compound  space group  method  formation enthalpy [eV atom⁻¹]
tetragonal AgRu₇  P4/mmm  DFT-r2SCAN  0.23